DFT results

K2MnCrSe4 (space group I-4) by DFT-PBE -> formation enthalpy -0.71 eV atom⁻¹